When manganese replacing iridium at the intrinsic stacking fault on the (111) plane in cubic iridium in Fm-3m, #225 is calculated with RPBE on r2SCAN geometries (remark: not checked against measurements), the E_seg at the site nearest the fault plane, negative for binding is -0.193 eV.

We ran BEEF-vdW on rescaled rev-vdW-DF2 geometries on As in place of one Ni atom 0.3 Å below the Ni/Si-terminated NiSi(111) surface (axes b < a < c, As relaxes off the site) (remark: the same calculation in rev-vdW-DF2 missed its lab check on pure metals; reference state: metastable, as a structure with a displaced host atom lies over 1 eV lower) and found that its seg. energy (ref. like site at depth 4.0 Å, negative favors this site) is -2.89 eV.

We ran r2SCAN (VASP) on Be on Ga's site at the extrinsic stacking fault on (111) in GaAs in F-43m (charge -1) (remark: not checked against measurements; uncertain by about 0.005 eV from the potential step across the fault) and found that its dopant segregation energy at the site closest to the fault plane, taken from the side of the polar fault with the lower dopant energy, negative values meaning segregation is favored is 0.017 eV.

When sulfur replacing phosphorus at the intrinsic stacking fault on the (111) plane in cubic indium phosphide in F-43m, #216 (defect charge of +1) is calculated with r2SCAN (VASP) (remark: not checked against measurements; uncertain by about 0.005 eV from the potential step across the fault), the dopant segregation energy at the site closest to the fault plane, taken from the side of the polar fault with the lower dopant energy, negative values meaning segregation is favored is 0.007 eV and the minimum segregation energy over sites near the planar fault, for the side of the polar fault on which the defect has the lower energy, negative if bound to the fault is -0.007 eV.

When germanium at a substitutional copper site at the extrinsic stacking fault on the (111) plane in cubic copper in Fm-3m, #225 is calculated with RPBE on r2SCAN geometries (remark: not checked against measurements), the E_seg at the site nearest the fault plane, negative for binding is -0.064 eV.

When Nb replacing Ru at the coherent twin interface with (111) twin plane in cubic ruthenium in Fm-3m, #225 is calculated with r2SCAN (remark: not checked against measurements), the E_seg at the site nearest the fault plane, negative for binding is 0.064 eV and the minimum segregation energy among sites near the fault, negative if attractive is -0.064 eV.

We ran RPBE on rescaled rev-vdW-DF2 geometries on the Co/Si-terminated CoSi(100) slab with Ag substituted for one of its top-layer Si atoms (remark: the same calculation in rev-vdW-DF2 missed its lab check on pure metals) and found that its seg. energy (ref. like site at depth 4.4 Å, negative favors this site) is -1.39 eV.

When B occupying the Si lattice site at a (4,4)-type quadruple Shockley fault lying in the (0001) plane of hexagonal silicon carbide in P6_3mc, #186 (4H stacking, Zhdanov indices ordered towards the Si face, total charge -1 e) is calculated with HSE06 on r2SCAN geometries (VASP) (remark: not checked against measurements; uncertain by about 0.01 eV from the potential step across the fault), the segregation energy (on the site nearest the fault plane, negative if bound, from the bulk's hexagonal site, from the side of the polar fault on which the guest's energy is lower) is 0.130 eV and the segregation energy (on the lowest site near the fault, negative if bound, from the bulk's hexagonal site, from the side of the polar fault on which the guest's energy is lower) is 0.109 eV.

When substitutional Co on the Sc sublattice at an anti-phase boundary on (111) in cubic scandium trialuminide in Pm-3m, #221 (1/2[1-10] translation across the fault plane) is calculated with r2SCAN (remark: not checked against measurements; the reference site may not be converged; a lower structure may be missing), the E_seg at the site nearest the fault plane, negative for binding is -0.678 eV and the change in fault energy per 1% of sites, estimated for a dilute random solid solution is -7.7 mJ/m².

When substitutional Sc on the Ga sublattice at an anti-phase boundary on (110) in cubic gallium antimonide in F-43m, #216 (defect charge of 0) is calculated with r2SCAN (VASP) (remark: not checked against measurements), the E_seg at the site nearest the fault plane, negative for binding is 0.542 eV and the minimum segregation energy among sites near the fault, negative if attractive is -0.035 eV.

When V_O at the (11-20) prismatic stacking fault (PSF) in hexagonal zinc oxide in P6_3mc, #186 (1/2[1-101] shift, net charge 0 in units of the elementary charge) is calculated with r2SCAN (remark: not checked against measurements), the E_seg at the site nearest the fault plane, negative for binding is -0.043 eV and the minimum segregation energy among sites near the fault, negative if attractive is -0.101 eV.

When lead replacing aluminum at the intrinsic stacking fault on the (111) plane in cubic aluminum in Fm-3m, #225 is calculated with RPBE on rescaled r2SCAN geometries (VASP) (remark: not checked against measurements), the E_seg at the site nearest the fault plane, negative for binding is -0.135 eV.